Compound  Symmetry  System  Method  Result
Al4 Ga3 N7  R-3m  In replacing Ga (site 1 of 2), dopant: In, 11.1%  HSE  lattice constant a 2.922 Å; lattice constant c 50.18 Å; mean distance from the doped site to its 6 nearest neighbours 2.188 Å; change in volume per atom 1.832 %
Cs2 F6 Na1 V1  R-3m  Cr replacing vanadium (site 1 of 2), 1 of 4 replaced  r²SCAN  lattice constant a 6.252 Å; lattice constant c 30.28 Å; mean distance from the doped site to its 6 nearest neighbours 1.927 Å; change in volume per atom -0.378 %
ordered InP0.5As0.5  Cm  -  HSE  lattice constant a 4.246 Å; lattice constant b 7.351 Å; lattice constant c 7.353 Å
ordered BaMg0.75Zn0.25  P4/mmm  -  r²SCAN  lattice constant a 4.250 Å; lattice constant c 17.58 Å
ordered Mg0.5Hg0.5S  Cm  Au replacing Mg (site 2 of 2), 1 of 8 replaced  HSE  lattice constant a 4.148 Å; lattice constant b 6.958 Å; lattice constant c 7.147 Å; mean distance from the doped site to its 4 nearest neighbours 2.532 Å; change in volume per atom 0.095 %
Ba2CuO3  Immm  Mo substituting for Cu, 1 in 5  r²SCAN  lattice constant a 3.791 Å; lattice constant b 4.340 Å; lattice constant c 12.97 Å; mean distance from the doped site to its 4 nearest neighbours 1.873 Å; change in volume per atom 4.482 %
Cl6 K2 S1  Fm-3m  -  r²SCAN  lattice constant a 9.731 Å
Au1 Ga1 Hf4 N2  P-6m2  Fe replacing Ga, 1 of 4 replaced  r²SCAN  lattice constant a 3.227 Å; lattice constant c 13.86 Å; mean distance from the doped site to its 12 nearest neighbours 3.044 Å; change in volume per atom -0.039 %